Computed values

BaCaO2 (P6_3/mmc) by MACE-MPA-0+D3(BJ) (machine-learned potential) → elastic stiffness constant C44 48.83 GPa, Poisson's ratio (Voigt–Reuss–Hill average) 0.261, aggregate compressional wave velocity VP 5.459 km s⁻¹, aggregate shear-wave velocity VS 3.105 km s⁻¹, Debye temperature from elastic wave velocities 398.4 K
La2GaSi2 (P4/mbm) by DFT-PBEsol → elastic stiffness constant C44 71.30 GPa, Poisson's ratio (Voigt–Reuss–Hill average) 0.241, aggregate compressional wave velocity VP 4.528 km s⁻¹, aggregate shear-wave velocity VS 2.646 km s⁻¹, Debye temperature from elastic wave velocities 306.8 K